Calculated properties

Within r2SCAN+rVV10, complex of Ru_W and a nearby H adatom in unsupported monolayer 2H-WSe2 (remark: the same atoms are lower as another defect; not checked against measurements) is found to have a formation energy when neutral (from hcp Ru, H2 gas and bcc W) of 2.63 eV.
Within r2SCAN+rVV10, a single Al atom adsorbed on the Se side of free-standing 2H Janus MoSSe monolayer (remark: depends on the cell's size; not checked against measurements) is found to have a formation energy when neutral (from fcc Al) of 2.49 eV.
Within HSE06, an adatom of Ni on free-standing monolayer SnSe (puckered) (remark: the same atoms are lower as another defect; a hybrid suits the metal reservoir poorly; not checked against measurements) is found to have a formation energy when neutral (from fcc Ni) of 1.04 eV.
Within r2SCAN+rVV10, a vacancy of In beside an adatom of H in free-standing monolayer InSe (remark: not checked against measurements) is found to have a formation energy when neutral (from H2 gas and solid In) of 2.07 eV.